DFT results

Within MEAM (force field), the (001) surface of Mn (space group P4132) (5.9 Å film) is found to have a surface energy of 1.57 J/m2.

Within DFT (PBEsol), Se substituting for C in Hf3ZrCN3 (space group R3m) (1 in 4) is found to have a lattice constant a of 3.254 Å, a lattice constant c of 31.70 Å, a mean distance from the doped site to its 6 nearest neighbours of 2.493 Å and a change in volume per atom of 3.406 %.

In3NAs2 (space group P3m1) was studied in DFT-LDA, where its density of states within about 0.4 eV of the Fermi level equals 0.137 states/eV per atom.

Within DFT (PBEsol), N substituting for O (site 3 of 5) in NbTaO5 (space group Pm) (dopant: N, 20%) is found to have a lattice constant a of 3.887 Å, a lattice constant b of 3.871 Å, a lattice constant c of 6.850 Å, a mean distance from the doped site to its 3 nearest neighbours of 2.072 Å and a change in volume per atom of 2.563 %.

A neutral Ru-on-Si antisite in HgRu2Si (space group P4/mmm) (32-atom supercell, referenced to the pure elements) was studied in DFT (PBEsol), where its formation energy equals 3.14 eV.

Within DFT (PBEsol), the (11-20) surface of hcp Rh (space group P63/mmc) (8.2 Å slab) (remark: doubtful: it includes the strain energy of another functional's geometry) is found to have a surface energy of 2.72 J/m2.

Within DFT (PBE), the (11-20) surface of CuPt-type GaInP2 (6.1 Å slab) is found to have an ionization potential of 5.31 eV.

The neutral vacancy in face-centered cubic Pt (27-atom supercell, referenced to the pure elements) was studied in GFN1-xTB (tight binding), where its formation energy equals -0.34 eV. In experiments on Pt (fcc, Fm-3m), the vacancy formation energy is 1.32 eV.

The (11-20) surface of RuNiGe4 (space group R-3m) (8.1 Å film) was studied in DFT (PBEsol), where its work function equals 4.61 eV.

Within DFT-LDA, the (11-20) surface of GaBSb2 (space group R3m) (8.0 Å film) is found to have an electron affinity of 4.39 eV.

Al3In3P3Sb2As (space group Pmm2) was studied in PET-OMat-S (machine-learned potential), where its formation energy equals -0.27 eV/atom.

Within DFT (PBEsol), In4As2PSb (space group P-42m) is found to have a bulk modulus of 54 GPa.

Within PBEsol+SOC, a (0001) surface slab of Ru (ca. 9 Å thick, outermost ruthenium exchanged for molybdenum) is found to have a density of states within about 0.2 eV of the Fermi level of 0.914 states/eV per atom.

The (010) surface of VCrAs2 (space group Pmc21) (12.3 Å film) was studied in r2SCAN meta-GGA, where its density of states within about 0.2 eV of the Fermi level equals 0.646 states/eV per atom.

A neutral Te vacancy (site 1 of 3) in MoWSTe3 (space group P3m1) (24-atom supercell, +2.4% in-plane biaxial strain, (0001)-oriented in the ordered crystal's frame) was studied in HSE06 hybrid DFT, where its calculated gap between filled and empty levels equals 0.084 eV.

Within DFT-LDA, the (001) surface of Ni2Ge (space group Pnma) (14.5 Å film) (remark: doubtful: it includes the strain energy of another functional's geometry) is found to have a surface energy of 2.37 J/m2.